RPBE predicts that the ThGeO (021) surface (No. 63) (remark: on (021), N next to Th, H to Ge and Th) has a barrier to splitting gaseous NH3 in RPBE of 0.31 eV, a barrier to splitting adsorbed NH3 in RPBE of 1.00 eV and a transition-state energy for splitting NH3 in RPBE of 0.31 eV.
RPBE predicts that the TaW₃B₄ (210) surface (No. 6) (remark: on the TaWB2 side of (210), N next to Ta, H to B and Ta) has a barrier to splitting gaseous NH3 in RPBE of 0.16 eV, a barrier to splitting adsorbed NH3 in RPBE of 1.23 eV, a transition-state energy for splitting NH3 in RPBE of 0.16 eV and an energy of NH3's fragments side by side in RPBE of -0.73 eV.
RPBE gives the HfCu₆Ga₆ (101) surface (No. 71) (remark: on the HfCu2Ga2 side of (101), N next to Hf, H to Cu and Hf) a barrier to splitting gaseous NH3 in RPBE of 0.01 eV, a barrier to splitting adsorbed NH3 in RPBE of 0.93 eV, a transition-state energy for splitting NH3 in RPBE of 0.01 eV and an energy of NH3's fragments side by side in RPBE of -0.94 eV.
RPBE gives the (010) surface of TiWMnCo3Ge3 (Pmn21) (remark: on (010), N next to Co and Mn, H to Co) a barrier to splitting gaseous NH3 in RPBE of 0.10 eV, a barrier to splitting adsorbed NH3 in RPBE of 0.68 eV and a transition-state energy for splitting NH3 in RPBE of 0.1 eV.